Calculated properties

With DD-PBE0 on HSE06 geometries, we obtain for the C–Mg complex (C$_{O}$–Mg$_{Hf}$) in baddeleyite-type HfO$_2$ (charge 0, spin 1, on the O site with 3 Hf at a mean 2.08 Å, about C1 symmetry, nucleus: Hf with 6 O at 2.03 to 2.28 Å and 1 C at 2.47 Å, 2.47 Å from the atom with the most spin) (remark: the ground state is unsure; the isotropic part lacks core polarization) a Hf-177 isotropic HFCC of 49.2 MHz and a ¹⁷⁷Hf anisotropic hyperfine parameter b (A∥ = a + 2b) of 4.79 MHz.

Calculations on Fe on Ga's site next to interstitial H in wurtzite GaN (P63mc) (in its lowest form at each charge) with DD-r2SCAN (remark: not checked against measurements) yield a defect relaxation volume for q = 0 of 7.6 Å^3, a rate of change of formation energy with (001) in-plane biaxial tensile strain at charge 0 of -167 meV/%, a strain derivative of the defect formation energy for uniaxial stress along [100] (tensile strain positive), charge state 0, minimum over defect orientations of -69 meV/% and a strain sensitivity of the defect formation energy under [100] uniaxial tensile stress, signed maximum over orientations (q = 0) of -31 meV/%.

With optB88-vdW on rev-vdW-DF2 geometries, we obtain for an ordered monolayer of the carboxylic acid C12H24O3 (R-COOH → RCOO* + H*, R = 11-hydroxyundecyl, H* on a surface anion) on bare rutile SnO2(110) (remark: not checked against measurements; sensitive to the slab's thickness; a small difference, which magnifies errors) an energy change per molecule added on taking the packing density from 2.33 to 3.11 per nm² (negative if energy is released) of -3.3 eV.

Calculations on an adlayer of CH3 on Rh(100) (1.16 nm² cell) with RPBE//rev-vdW-DF2 (remark: a forced packing, past saturation) yield an average adsorption energy per adsorbate at a coverage of 11.2 nm⁻² (negative if bound) of -0.88 eV.